DFT results

- cubic copper (space group Fm-3m), Al-O pair (Al on Cu's site and interstitial O), 108-site supercell: RPBE on rescaled r2SCAN geometries (remark: not checked against measurements; only an order of magnitude, with no vibrational entropy) log10 of the equilibrium pairing constant (the pairs' concentration over the product of the lone atoms', all per host atom, in dilute solution at 100 °C) 10.2, log10 of the equilibrium pairing constant (the pairs' concentration over the product of the lone atoms', all per host atom, in dilute solution at 400 °C) 6.0